HISS run on CaAuBi2 (P4/nmm), (100) surface, 11.7 Å film finished: density of electronic states g(E) within roughly 0.2 eV on either side of the Fermi level = 0.359 states/eV per atom
DFT (LDA) run on (010) Al₂Ti surface (#59), 3.7 Å film finished: density of electronic states g(E) within roughly 0.2 eV on either side of the Fermi level = 1.186 states/eV per atom
DFT (LDA) run on (110) L21 AlCo₂Nb surface, 8.3 Å film finished: density of electronic states g(E) within roughly 0.2 eV on either side of the Fermi level = 0.942 states/eV per atom, largest local magnetic moment (spin contribution) = 0.000 μ_B
DFT-HSE06 run on (010) Sc₆SbSe₅ surface (#12), 5.8 Å film finished: density of electronic states g(E) within roughly 0.2 eV on either side of the Fermi level = 0.550 states/eV per atom
DFT-r2SCAN run on (100) W₂B₃ surface (#44), 7.6 Å film finished: density of electronic states g(E) within roughly 0.2 eV on either side of the Fermi level = 0.309 states/eV per atom
DFT-r2SCAN run on (100) MnKTe₂ surface (#119), 4.3 Å film finished: density of electronic states g(E) within roughly 0.2 eV on either side of the Fermi level = 0.511 states/eV per atom, spin polarisation in the vicinity of the Fermi level = 69.36 %, largest local magnetic moment (spin contribution) = 4.185 μ_B
WC run on (110) AlAuTa₂ surface (#99), 6.0 Å film (remark: doubtful) finished: density of electronic states g(E) within roughly 0.2 eV on either side of the Fermi level = 0.693 states/eV per atom
DFT (LDA) run on TaRh (P4/mmm), (101) surface, 9.1 Å film (remark: doubtful: the cells may differ in a second way, such as a distortion that only some of them made, so their differences needn't come from the stated change) finished: density of electronic states g(E) within roughly 0.2 eV on either side of the Fermi level = 0.921 states/eV per atom
DFT-r2SCAN run on (101) Au₅YLa₄ surface (#123), 14.4 Å film finished: density of electronic states g(E) within roughly 0.2 eV on either side of the Fermi level = 0.752 states/eV per atom
r²SCAN+SOC run on ordered Mg₀.₂Zn₀.₈Pt (#123) finished: density of electronic states g(E) within roughly 0.2 eV on either side of the Fermi level = 0.207 states/eV per atom
DFT (LDA) run on (100) CuNi₂Co surface (#139), 3.5 Å film finished: density of electronic states g(E) within roughly 0.2 eV on either side of the Fermi level = 1.121 states/eV per atom, spin polarisation in the vicinity of the Fermi level = -63.96 %, largest local magnetic moment (spin contribution) = 1.596 μ_B
DFT-PBEsol run on (100) AlGa₂Zr surface (#119), 5.8 Å film finished: density of electronic states g(E) within roughly 0.2 eV on either side of the Fermi level = 0.753 states/eV per atom
DFT-HSE06 run on PtIr₂, (010) thin film, about 12 Å thick, with Rh for the outermost Ir finished: density of electronic states g(E) within roughly 0.2 eV on either side of the Fermi level = 0.781 states/eV per atom
MS-B86bl run on (110) AlRuMnTi surface (#216), 8.4 Å film (remark: doubtful) finished: density of electronic states g(E) within roughly 0.2 eV on either side of the Fermi level = 0.625 states/eV per atom, spin polarisation in the vicinity of the Fermi level = -33.83 %, largest local magnetic moment (spin contribution) = 3.675 μ_B
DFT-r2SCAN run on (100) Ag₃MnSe₄ surface (#121), 14.6 Å film finished: density of electronic states g(E) within roughly 0.2 eV on either side of the Fermi level = 0.450 states/eV per atom, spin polarisation in the vicinity of the Fermi level = 47.27 %, largest local magnetic moment (spin contribution) = 3.537 μ_B
DFT-PBEsol run on (101̄0) Au₃Co₂Ti₃ surface (#189), 11.8 Å film finished: density of electronic states g(E) within roughly 0.2 eV on either side of the Fermi level = 0.951 states/eV per atom
r²SCAN+D3(BJ) run on Pt₄Sr₃Ge₂ (#12) finished: density of electronic states g(E) within roughly 0.2 eV on either side of the Fermi level = 0.389 states/eV per atom
HSE06+D3(BJ) run on 1T-NbTe₂, two-dimensional crystal, 1 layer finished: density of electronic states g(E) within roughly 0.2 eV on either side of the Fermi level = 0.613 states/eV per atom
DFT-HSE06 run on SnZr₃, (001) thin film, about 10 Å thick finished: density of electronic states g(E) within roughly 0.2 eV on either side of the Fermi level = 0.850 states/eV per atom
DFT (LDA) run on Ge₂SbS₃ (#11), two-dimensional crystal, 2 layers finished: density of electronic states g(E) within roughly 0.2 eV on either side of the Fermi level = 0.169 states/eV per atom
DFT-PBEsol run on (101̄0) Ti₆GeSi₂ surface (#189), 17.8 Å film finished: density of electronic states g(E) within roughly 0.2 eV on either side of the Fermi level = 0.867 states/eV per atom
DFT-r2SCAN run on ZrTiSi, (001) film, about 7 Å thick (on the ordered crystal's own axes), with Nb for the outermost Zr finished: density of electronic states g(E) within roughly 0.2 eV on either side of the Fermi level = 0.846 states/eV per atom
SG4 run on (101̄0) Al₃ZnSc₂ surface (#194), 4.6 Å film (remark: doubtful) finished: density of electronic states g(E) within roughly 0.2 eV on either side of the Fermi level = 0.967 states/eV per atom
DFT-r2SCAN run on Mo₂WNb₃, (001) thin film, about 14 Å thick ({110} on the underlying cubic axes), with Co for the outermost Mo (remark: doubtful) finished: density of electronic states g(E) within roughly 0.2 eV on either side of the Fermi level = 0.780 states/eV per atom
DFT-PBEsol run on Zn₂ZrY, (110) thin film, about 7 Å thick (on the ordered crystal's own axes), with La for the outermost Y finished: density of electronic states g(E) within roughly 0.2 eV on either side of the Fermi level = 1.107 states/eV per atom
r²SCAN+SOC run on Ta5Pd (P4/mmm), (110) surface, 7.0 Å film finished: density of electronic states g(E) within roughly 0.2 eV on either side of the Fermi level = 1.205 states/eV per atom
DFT-HSE06 run on (100) Al₅NbTi₂ surface (#139), 3.9 Å film finished: density of electronic states g(E) within roughly 0.2 eV on either side of the Fermi level = 0.653 states/eV per atom
DFT-HSE06 run on SnNi₆Te₂ (#107) finished: density of electronic states g(E) within roughly 0.2 eV on either side of the Fermi level = 0.419 states/eV per atom
r²SCAN+D3(BJ) run on (110) ZnCu₂Zr surface (#225), 4.3 Å film (remark: doubtful) finished: density of electronic states g(E) within roughly 0.2 eV on either side of the Fermi level = 0.596 states/eV per atom
DFT-HSE06 run on (101̄0) Zn₆AgPd₂ surface (#189), 6.4 Å film finished: density of electronic states g(E) within roughly 0.2 eV on either side of the Fermi level = 0.371 states/eV per atom
DFT-r2SCAN run on (100) MoTa₃ surface (#51), 6.9 Å film finished: density of electronic states g(E) within roughly 0.2 eV on either side of the Fermi level = 1.098 states/eV per atom
DFT-r2SCAN run on (110) Ru₄TaTi₃ surface (#123), 10.9 Å film finished: density of electronic states g(E) within roughly 0.2 eV on either side of the Fermi level = 0.634 states/eV per atom